First-principles data

1. Al2O3(0001) (α phase, clean surface), ordered monolayer of the phosphonic acid C11H26NO3P (R-PO(OH)2 → RPO3H* + H*, R = 11-aminoundecyl, H* on a surface anion), 3.41 molecules per nm², 2 per cell: rev-vdW-DF2 (remark: this kind of calculation missed its lab check; protons moved, so the layer isn't quite the equation's product; includes a rearrangement of the surface) molecular layer thickness, taken as the vertical distance from the uncoated surface's top atom to the layer's top atom, H not counted 12.7 Å
2. freestanding (111)-oriented Hf0.5Zr0.5O2 thin film 3 cation layers thick, cut from the ferroelectric orthorhombic Pca2_1 phase, polar axis c, Hf and Zr in alternate planes, with 4 × (O replaced by 2 F) on each face per 45 Å² cell: one-shot HSE06 on r2SCAN+rVV10 orbitals and geometries (remark: not checked against measurements; it may have no barrier to the lower form; only metastable) Δ(E_vac − E_VBM) relative to the bare film (bulk VBM, mean of the two faces) 2.24 eV